DFT results

compound & case & method & remark & E_bind (defect–wall, positive when attractive) [eV] & absolute energy difference between the two domains [eV] \\
\hline
wurtzite AlN with Y replacing Al at the 180° domain wall on (10-10) & zigzag inversion domain boundary (IDB*), charge state q = 0, one defect per 93 Å² of wall & HSE06 on r²SCAN+rVV10 geometries & not checked against measurements & 0.073 & 0.000 \\